First-principles data

r2SCAN + spin-orbit coupling run on rock-salt PbSe in Fm-3m, electrons (remark: The undoped crystal's own electrons and holes change the coefficient by 10 μV/K or more up to 10¹⁸ per cm³ at 300 K, up to 10¹⁹ at 600 K and up to 10¹⁹ at 900 K, and the second set's often at heavier doping and lower temperature too. Those values hang on the gap, and on giving electrons and holes the same relaxation time. r2SCAN usually makes a gap too narrow. HSE06 gives these bands a gap of 0.14 eV) finished: thermopower at 900 K for a doping level of 1e+18 cm⁻³ = -11 μV/K, thermopower at 900 K for a doping level of 1e+19 cm⁻³ = -91 μV/K, thermopower at 900 K for a doping level of 1e+20 cm⁻³ = -146 μV/K
r2SCAN + spin-orbit coupling run on monoclinic MgMoO₄ in C2/c, #15, electrons as charge carriers finished: thermopower at 900 K for a doping level of 1e+18 cm⁻³ = -756 μV/K, thermopower at 900 K for a doping level of 1e+19 cm⁻³ = -558 μV/K, thermopower at 900 K for a doping level of 1e+20 cm⁻³ = -360 μV/K, thermopower at 900 K for a doping level of 1e+21 cm⁻³ = -170 μV/K
HSE06 + spin-orbit coupling run on orthorhombic BaYCuTe₃ in Cmcm, #63, mobile holes (h⁺) finished: thermopower at 900 K for a doping level of 1e+18 cm⁻³ = 534 μV/K, thermopower at 900 K for a doping level of 1e+19 cm⁻³ = 372 μV/K, thermopower at 900 K for a doping level of 1e+20 cm⁻³ = 196 μV/K, thermopower at 900 K for a doping level of 1e+21 cm⁻³ = 60 μV/K
r2SCAN + spin-orbit coupling run on monoclinic NH₄LiPO₃F in P2₁/c, #14, mobile holes (h⁺) (remark: The holes are so heavy that they may hop rather than move in bands, which the calculation assumes) finished: thermopower at 900 K for a doping level of 1e+18 cm⁻³ = 888 μV/K, thermopower at 900 K for a doping level of 1e+19 cm⁻³ = 690 μV/K, thermopower at 900 K for a doping level of 1e+20 cm⁻³ = 491 μV/K, thermopower at 900 K for a doping level of 1e+21 cm⁻³ = 291 μV/K
HSE06 + spin-orbit coupling run on cubic FeSe₂ in Pa3̄, #205, electrons as charge carriers finished: thermopower at 900 K for a doping level of 1e+18 cm⁻³ = -530 μV/K, thermopower at 900 K for a doping level of 1e+19 cm⁻³ = -334 μV/K, thermopower at 900 K for a doping level of 1e+20 cm⁻³ = -154 μV/K
r2SCAN + spin-orbit coupling run on orthorhombic ordered Mg₀.₂₅Cd₀.₇₅Te in Amm2, #38, electrons as charge carriers finished: thermopower at 900 K for a doping level of 1e+18 cm⁻³ = -373 μV/K, thermopower at 900 K for a doping level of 1e+19 cm⁻³ = -189 μV/K, thermopower at 900 K for a doping level of 1e+20 cm⁻³ = -70 μV/K
r2SCAN + spin-orbit coupling run on GeSi7 in P-43m, electrons (remark: The undoped crystal's own electrons and holes change the coefficient by 10 μV/K or more up to 10¹⁸ per cm³ at 600 K and up to 10¹⁹ at 900 K, and the second set's often at heavier doping and lower temperature too. Those values, of which some even have their sign reversed, hang on the gap, and on giving electrons and holes the same relaxation time. r2SCAN usually makes a gap too narrow. HSE06 gives these bands a gap of 0.94 eV) finished: thermopower at 900 K for a doping level of 1e+18 cm⁻³ = 7 μV/K, thermopower at 900 K for a doping level of 1e+19 cm⁻³ = -353 μV/K, thermopower at 900 K for a doping level of 1e+20 cm⁻³ = -241 μV/K, thermopower at 900 K for a doping level of 1e+21 cm⁻³ = -120 μV/K
HSE06 + spin-orbit coupling run on tetragonal SrHBr in P4/nmm, #129, electrons as charge carriers finished: thermopower at 900 K for a doping level of 1e+18 cm⁻³ = -570 μV/K, thermopower at 900 K for a doping level of 1e+19 cm⁻³ = -373 μV/K, thermopower at 900 K for a doping level of 1e+20 cm⁻³ = -194 μV/K, thermopower at 900 K for a doping level of 1e+21 cm⁻³ = -94 μV/K
r2SCAN + spin-orbit coupling run on ZrAsO4 in Cm, electrons finished: thermopower at 900 K for a doping level of 1e+18 cm⁻³ = -748 μV/K, thermopower at 900 K for a doping level of 1e+19 cm⁻³ = -550 μV/K, thermopower at 900 K for a doping level of 1e+20 cm⁻³ = -352 μV/K, thermopower at 900 K for a doping level of 1e+21 cm⁻³ = -159 μV/K
HSE06 + spin-orbit coupling run on orthorhombic Mg₆Sn₂Si in Immm, #71, mobile holes (h⁺) finished: thermopower at 900 K for a doping level of 1e+18 cm⁻³ = -105 μV/K, thermopower at 900 K for a doping level of 1e+19 cm⁻³ = -17 μV/K, thermopower at 900 K for a doping level of 1e+20 cm⁻³ = 216 μV/K, thermopower at 900 K for a doping level of 1e+21 cm⁻³ = 96 μV/K
r2SCAN + spin-orbit coupling run on cubic perovskite CsYbF3 in Pm-3m, electrons (remark: The undoped crystal's own electrons and holes change the coefficient by 10 μV/K or more up to 10²⁰ per cm³ at 300 K, up to 10²⁰ at 600 K and up to 10²¹ at 900 K, and the second set's often at heavier doping and lower temperature too. Those values hang on the gap, and on giving electrons and holes the same relaxation time. r2SCAN can close a real gap. HSE06 gives these bands a gap of 1.18 eV) finished: thermopower at 900 K for a doping level of 1e+18 cm⁻³ = -41 μV/K, thermopower at 900 K for a doping level of 1e+19 cm⁻³ = -41 μV/K, thermopower at 900 K for a doping level of 1e+20 cm⁻³ = -41 μV/K, thermopower at 900 K for a doping level of 1e+21 cm⁻³ = -36 μV/K
HSE06 + spin-orbit coupling run on triclinic SrBiVO₅ in P1̄, #2, mobile holes (h⁺) finished: thermopower at 900 K for a doping level of 1e+18 cm⁻³ = 745 μV/K, thermopower at 900 K for a doping level of 1e+19 cm⁻³ = 547 μV/K, thermopower at 900 K for a doping level of 1e+20 cm⁻³ = 349 μV/K, thermopower at 900 K for a doping level of 1e+21 cm⁻³ = 152 μV/K
HSE06 + spin-orbit coupling run on Ag5BiF8 in I-4m2, holes finished: thermopower at 900 K for a doping level of 1e+18 cm⁻³ = 813 μV/K, thermopower at 900 K for a doping level of 1e+19 cm⁻³ = 615 μV/K, thermopower at 900 K for a doping level of 1e+20 cm⁻³ = 417 μV/K, thermopower at 900 K for a doping level of 1e+21 cm⁻³ = 220 μV/K
HSE06 + spin-orbit coupling run on BaAg2GeSeS3 in P1, electrons finished: thermopower at 900 K for a doping level of 1e+18 cm⁻³ = -551 μV/K, thermopower at 900 K for a doping level of 1e+19 cm⁻³ = -356 μV/K, thermopower at 900 K for a doping level of 1e+20 cm⁻³ = -181 μV/K, thermopower at 900 K for a doping level of 1e+21 cm⁻³ = -72 μV/K
HSE06 + spin-orbit coupling run on claudetite II (As₂O₃), mobile holes (h⁺) finished: thermopower at 900 K for a doping level of 1e+18 cm⁻³ = 693 μV/K, thermopower at 900 K for a doping level of 1e+19 cm⁻³ = 495 μV/K, thermopower at 900 K for a doping level of 1e+20 cm⁻³ = 300 μV/K, thermopower at 900 K for a doping level of 1e+21 cm⁻³ = 121 μV/K
HSE06 + spin-orbit coupling run on orthorhombic SrCaSn in Pnma, #62, mobile holes (h⁺) finished: thermopower at 900 K for a doping level of 1e+18 cm⁻³ = -59 μV/K, thermopower at 900 K for a doping level of 1e+19 cm⁻³ = 368 μV/K, thermopower at 900 K for a doping level of 1e+20 cm⁻³ = 229 μV/K, thermopower at 900 K for a doping level of 1e+21 cm⁻³ = 91 μV/K